Computed values

Within DFT (r2SCAN), SrO (P63/mmc) is found to have a high-frequency edge of the phonon DOS of 478 cm^-1, a first moment of the normalized phonon density of states of 225 cm^-1, a Debye temperature θD from the average phonon frequency of 431 K, a maximum phonon gap width Δω_max of 0 cm^-1, a zero-point energy correction of 41.8 meV atom⁻¹ and a specific heat at constant volume at 298 K of 0.431 kJ/(kg K). When SrO (rock salt, Fm-3m) is measured, the Debye temperature is 438.1 K (298 K, from elastic constants, Hill average of single-crystal elastic constants, ultrasonic pulse).
Within DFT (r2SCAN), In2BP3O12 (P63/m) is found to have a high-frequency edge of the phonon DOS of 1447 cm^-1, a highest Γ-point LO phonon wavenumber of 1447 cm^-1, a first moment of the normalized phonon density of states of 532 cm^-1, a Debye temperature θD from the average phonon frequency of 1021 K, a maximum phonon gap width Δω_max of 209 cm^-1 and a zero-point energy correction of 99.0 meV atom⁻¹.
Cs4TeSe (P4/mmm) was studied in r2SCAN+rVV10, where its high-frequency edge of the phonon DOS equals 117 cm^-1, its highest Γ-point LO phonon wavenumber equals 117 cm^-1, its first moment of the normalized phonon density of states equals 60 cm^-1, its Debye temperature θD from the average phonon frequency equals 115 K, its maximum phonon gap width Δω_max equals 6 cm^-1 and its zero-point energy correction equals 11.1 meV atom⁻¹.
Within DFT (r2SCAN), PrRu2P2 (I4/mmm) is found to have a high-frequency edge of the phonon DOS of 402 cm^-1, a first moment of the normalized phonon density of states of 220 cm^-1, a Debye temperature θD from the average phonon frequency of 422 K, a maximum phonon gap width Δω_max of 68 cm^-1, a zero-point energy correction of 40.9 meV atom⁻¹ and a specific heat at constant volume at 298 K of 0.275 kJ/(kg K).
hcp Ag was studied in DFT (r2SCAN), where its high-frequency edge of the phonon DOS equals 163 cm^-1, its first moment of the normalized phonon density of states equals 105 cm^-1, its Debye temperature θD from the average phonon frequency equals 202 K, its maximum phonon gap width Δω_max equals 0 cm^-1, its zero-point energy correction equals 19.6 meV atom⁻¹ and its specific heat at constant volume at 298 K equals 0.226 kJ/(kg K). In the lab, Ag (fcc, Fm-3m) shows a Debye temperature of 215 K (298 K).
CaFe2O4 (Cmcm) was studied in r2SCAN+U, where its high-frequency edge of the phonon DOS equals 694 cm^-1, its highest Γ-point LO phonon wavenumber equals 683 cm^-1, its first moment of the normalized phonon density of states equals 337 cm^-1, its Debye temperature θD from the average phonon frequency equals 646 K, its maximum phonon gap width Δω_max equals 0 cm^-1 and its zero-point energy correction equals 62.7 meV atom⁻¹.
Within DFT (r2SCAN), ErAu3Al7 (R-3c) is found to have a high-frequency edge of the phonon DOS of 373 cm^-1, a first moment of the normalized phonon density of states of 201 cm^-1, a Debye temperature θD from the average phonon frequency of 385 K, a maximum phonon gap width Δω_max of 21 cm^-1, a zero-point energy correction of 37.4 meV atom⁻¹ and a specific heat at constant volume at 298 K of 0.264 kJ/(kg K).
Cu2SnSe2S (Cmc21) was studied in DFT (r2SCAN) (remark: may be too low, without LO-TO splitting), where its high-frequency edge of the phonon DOS equals 289 cm^-1.
Within r2SCAN+rVV10, anti-PbCl2-type Cs2Se is found to have a high-frequency edge of the phonon DOS of 141 cm^-1, a highest Γ-point LO phonon wavenumber of 141 cm^-1, a first moment of the normalized phonon density of states of 65 cm^-1, a Debye temperature θD from the average phonon frequency of 125 K, a maximum phonon gap width Δω_max of 0 cm^-1 and a zero-point energy correction of 12.1 meV atom⁻¹.
FeGe(BO3)2 (P-1) was studied in r2SCAN+U, where its high-frequency edge of the phonon DOS equals 1404 cm^-1, its highest Γ-point LO phonon wavenumber equals 1404 cm^-1, its first moment of the normalized phonon density of states equals 559 cm^-1, its Debye temperature θD from the average phonon frequency equals 1072 K, its maximum phonon gap width Δω_max equals 260 cm^-1 and its zero-point energy correction equals 103.9 meV atom⁻¹.
Within DFT (r2SCAN), ZrIn2 (I41/amd) is found to have a high-frequency edge of the phonon DOS of 201 cm^-1, a first moment of the normalized phonon density of states of 125 cm^-1, a Debye temperature θD from the average phonon frequency of 240 K, a maximum phonon gap width Δω_max of 0 cm^-1, a zero-point energy correction of 23.3 meV atom⁻¹ and a specific heat at constant volume at 298 K of 0.226 kJ/(kg K).
Within r2SCAN+rVV10, Bi2In2Te5 (P-3m1) is found to have a high-frequency edge of the phonon DOS of 149 cm^-1, a first moment of the normalized phonon density of states of 82 cm^-1, a Debye temperature θD from the average phonon frequency of 158 K, a maximum phonon gap width Δω_max of 0 cm^-1, a zero-point energy correction of 15.3 meV atom⁻¹ and a specific heat at constant volume at 298 K of 0.172 kJ/(kg K).
SrGeS2 (Pm) was studied in DFT (r2SCAN), where its high-frequency edge of the phonon DOS equals 380 cm^-1, its highest Γ-point LO phonon wavenumber equals 379 cm^-1, its first moment of the normalized phonon density of states equals 169 cm^-1, its Debye temperature θD from the average phonon frequency equals 325 K, its maximum phonon gap width Δω_max equals 59 cm^-1 and its zero-point energy correction equals 31.5 meV atom⁻¹.
SrSc4Si5O17 (P21/m) was studied in DFT (r2SCAN), where its high-frequency edge of the phonon DOS equals 1211 cm^-1, its highest Γ-point LO phonon wavenumber equals 1211 cm^-1, its first moment of the normalized phonon density of states equals 470 cm^-1, its Debye temperature θD from the average phonon frequency equals 902 K, its maximum phonon gap width Δω_max equals 115 cm^-1 and its zero-point energy correction equals 87.5 meV atom⁻¹.
Within DFT (r2SCAN), orthorhombic CaNbO3 (remark: may be too low, without LO-TO splitting) is found to have a high-frequency edge of the phonon DOS of 682 cm^-1.
Within DFT (r2SCAN), HfGeO4 (I41/amd) is found to have a high-frequency edge of the phonon DOS of 953 cm^-1, a first moment of the normalized phonon density of states of 401 cm^-1, a Debye temperature θD from the average phonon frequency of 769 K, a maximum phonon gap width Δω_max of 153 cm^-1, a zero-point energy correction of 74.5 meV atom⁻¹ and a specific heat at constant volume at 298 K of 0.345 kJ/(kg K).